Computed values

compound, symmetry, case, functional, density of electronic states g(E) within roughly 0.4 eV on either side of the Fermi level [states/eV per atom]
Sn2Si4C3Ge3, P3m1, -, r²SCAN, 0.241
Hf4SSe5Te2, P3m1, on the lattice of Pt4SSe5Te2, PBE, 0.204